DFT results

crystal & symmetry & case & functional & remark & ⁶⁹Ga isotropic hyperfine coupling [MHz] & ⁶⁹Ga anisotropic hyperfine parameter b (A∥ = a + 2b) [MHz] \\
\hline
wurtzite GaN & P63mc & Ca on Ga's site next to Cd on Ga's site, charge +1, spin 3/2, about C1 symmetry, nucleus: Ga with 4 N at 1.92 to 1.96 Å, 1.96 Å from the atom with the most spin, the lower in isotropic coupling's size of 2 such & DD-PBE0 on HSE06 geometries & a state with opposed spins is lower; the ground state is unsure; the isotropic part lacks core polarization & -31.2 & 0.71 \\
beta-Ga2O3 & C2/m & Mg on Ga's site next to Mg on Ga's site, charge +1, spin 3/2, on the Ga site with 6 O at a mean 2.00 Å and the Ga site with 6 O at a mean 2.00 Å, about C1 symmetry, nucleus: Ga with 4 O at 1.81 to 1.91 Å, 3.63 Å from the atom with the most spin & r2SCAN on HSE06 geometries & the isotropic part lacks core polarization; in a test radical the isotropic part was over 25% off the all-electron value & -28.0 & 0.68 \\